DFT (PBEsol) run on tetragonal Ag1 Al1 Cu1 Ni1(110) surface (space group P4mm, tetragonal), 6.2 Å thick film finished: avg. NN distance rNN = 2.455 Å, vertical distance between the film's topmost and bottommost nuclei = 4.279 Å, separation of the closest pair of atoms = 2.296 Å
EAM (force field) run on hcp Co (space group P63/mmc), (10-10) surface, 10.8 Å film finished: specific surface energy = 2.40 J/m^2 [experiment: Co (β (HCP), P63/mmc): mean surface energy = 2.1 J/m²]
r2SCAN meta-GGA run on Si2CGe (space group P3m1), (11-20) surface, 3.5 Å film finished: EA = 4.45 eV
DFT (PBE) run on W2SSe3 (space group P2/m), sheet, 1 layer finished: theoretical energy gap = 1.70 eV